DFT results

A neutral Mg vacancy (next to 4 Mg, 8 Rh and 2 Si) in Mg2Rh3Si in Cmmm (36-atom cell, from the pure elements) was studied in r²SCAN+SOC (remark: doubtful: it includes the strain energy of another functional's geometry), where its formation energy equals 2.97 eV.
Within DFT (PBEsol), the neutral V_Mg defect in MgTiPt6 in P4/mmm, #123 (pure-element reservoirs, 32-atom supercell) is found to have a formation energy of 3.44 eV.
The neutral v_Se defect in Mo3VS6Se2 in P-6m2, #187 (pure-element reservoirs, 36-atom supercell) was studied in TM (remark: doubtful: it includes the strain energy of another functional's geometry), where its formation energy equals 1.56 eV.
Within SevenNet-l3i5 (machine-learned potential), the neutral V_Se defect (3-fold site) in Chevrel-phase Mo6SnSe8 (pure-element reservoirs, 30-atom supercell) is found to have a formation energy of 1.87 eV.